Computed values

At the r²SCAN level, MgCrV3S8 (R3m) shows a magnetic moment per atom of 0.54 μB per atom.